r2SCAN+rVV10 predicts that P6/mmm ThIr₅(10-10) on top of I4/m Ga₂Te₅(121) (remark: this method failed a lab check: work of separation) has a separation work of 2.58 J/m².

r2SCAN+rVV10 gives Ir(001) in contact with Li₃PO₄(110) an interfacial distance of 2.23 Å.

r2SCAN+rVV10 with HSE06 band edges predicts that P42/nmc HgI2(001) on P63/mmc MoSe2(0001) has a hole barrier from HgI₂ into MoSe₂ of -0.851 eV and an electron barrier from MoSe₂ into HgI₂ of -0.483 eV.

r2SCAN with hybrid band edges gives the a-Zr₀.₉Be₀.₁O₁.₉/4H-SiC heterojunction (remark: a learned potential made the glass) a hole injection barrier of 2.09 eV.

r2SCAN+rVV10 with HSE06 band edges predicts that P63/mmc BN(0001) on F-43m BeS(111)B has a hole barrier from BN into BeS of -2.12 eV and an electron barrier from BeS into BN of -0.685 eV.

r2SCAN+rVV10 predicts that Fm-3m NbN(100) on top of Pnma PbCl₂(100) (remark: this method failed a lab check: work of separation) has a separation work of 0.724 J/m².

r2SCAN+rVV10 gives Cmc21 Gd3GaO6(110) on P63mc MgTe(11-20) a separation work of 0.889 J/m², a smallest cross-interface atomic separation of 1.95 Å and an interface dipole barrier of -1.71 eV.

r2SCAN+rVV10 with HSE06 band edges gives Ibam Ba₂ZnAs₂(010) on top of P4₂/mnm SnO₂(110) a hole barrier from Ba₂ZnAs₂ into SnO₂ of 3.52 eV and an electron barrier from SnO₂ into Ba₂ZnAs₂ of 1.79 eV.

r2SCAN+rVV10 predicts that I-4 ZnIn₂Se₄(100) on top of Pm-3m SrZrO₃(100) has a separation work of 0.353 J/m², a smallest cross-interface atomic separation of 2.81 Å and an interface dipole barrier of 0.913 eV.

r2SCAN+rVV10 gives P-1 Mg2V2O7(001) on F-43m GaSb(110) a separation work of 0.323 J/m², a smallest cross-interface atomic separation of 1.95 Å and an interface dipole barrier of -0.158 eV.

r2SCAN+rVV10 gives TiAl(101) in contact with N-terminated Ti₃AlN(001) an ideal work of separation (W_sep) of 3.04 J/m², a work of adhesion W_ad (at most 2γ_metal) of 3.04 J/m², a wetting angle of 60.9 deg and an interfacial distance of 2.04 Å.

r2SCAN+rVV10 predicts that Pm-3m Sc₃InN(100) on top of Fm-3m ZrC(100) has a separation work of 2.19 J/m², a smallest cross-interface atomic separation of 2.29 Å and a ΔΦ (Sc₃InN relative to ZrC) of -0.707 eV.

r2SCAN predicts that LiBaAlF6 in P21/c has a shear modulus of elasticity of 24 GPa and a Young's modulus of elasticity of 60 GPa.

r2SCAN+rVV10 predicts that Fm-3m Pd(100) on Cmc21 Bi2GeO5(110) (remark: this method failed a lab check: work of separation) has a separation work of 1.26 J/m².

HSE06 gives anti-Ruddlesden–Popper Ca₄As₂O in I4/mmm a HSE06 hole complexity factor of 1.3, a hole mass m_h along the lowest-mass direction with the HSE06 hybrid functional of 0.60 m_0, a largest principal hole effective mass (HSE06) of 0.66 m_0, a minimum vertical separation between the two highest valence bands near the VBM (HSE06) of 0.02 eV, an assured HSE06 complexity factor for holes of 1.3 and an assured hole density-of-states effective mass (HSE06) of 0.75 m_0.

r2SCAN+rVV10 with HSE06 band edges predicts that I4₁/amd TiO₂(112) on top of P4/nmm WO₃(001) has a hole barrier from TiO₂ into WO₃ of 0.229 eV and an electron barrier from WO₃ into TiO₂ of 2.16 eV.

r2SCAN+rVV10 with HSE06 band edges gives F-43m GaP(110) on top of I-42d CuGaSe₂(110) a hole barrier from GaP into CuGaSe₂ of -0.194 eV and an electron barrier from CuGaSe₂ into GaP of 0.655 eV.

r2SCAN+rVV10 predicts that Pm-3m LaCd(110) on top of I-42m Cu₂CdGeSe₄(001) (remark: this method failed a lab check: work of separation) has a separation work of 1.97 J/m².

r2SCAN with HSE06 band edges gives Hf3Si2 on AlSb(001) (remark: this method failed a lab check: a barrier's change between two contacts on one III–V crystal; this method failed a lab check: a barrier's change between two nitrides or other such compounds on Si or Ge) an electron barrier height of 0.632 eV and a hole barrier height of 0.939 eV.

an estimate of the branch point (r2SCAN) predicts that trigonal GaSiO₃ in P-31m has an E_CNL − E_V of 2.43 eV.

r2SCAN+rVV10 gives P42/mnm MoO2(100) on I-42d MgGeP2(100) a smallest cross-interface atomic separation of 1.65 Å and an interface dipole barrier of 1.58 eV.

r2SCAN+rVV10 with HSE06 band edges gives 1L-InOCl/1L-GeS an electron barrier from GeS into InOCl of -1.35 eV.

r2SCAN+rVV10 predicts that Pt(111) in contact with Y₂Si₂O₇(110) (remark: this method failed a lab check: a work of adhesion's change between two substrates) has an ideal work of separation (W_sep) of 1.11 J/m², a work of adhesion W_ad (at most 2γ_metal) of 1.11 J/m² and a wetting angle of 118 deg.

r2SCAN predicts that cubic Sc₂O in Fd-3m has a first-step aluminum uptake by weight of starting material of 14.6 %.